Computed values

With rev-vdW-DF2, we obtain for solid Co2Sn2(Me)6(C2)(CO)6 (C2 has SMILES [C-]#[C-]) (molecular solid, P-1, 2 f.u. per primitive cell) a minimum intermolecular Sn–O distance of 3.86 Å.